Calculated properties

We ran DFT-r2SCAN on Ta at the Σ13 (431) symmetric tilt boundary with a [-111] tilt axis in bcc molybdenum (substituted for Mo, areal solute concentration 0.99 atoms/nm²) and found that its d_min(Ta-Mo) is 2.73 Å, its Bader charge on the tantalum solute is 0.72 e and its change in grain boundary normal expansion with respect to the clean boundary is 0.01 Å.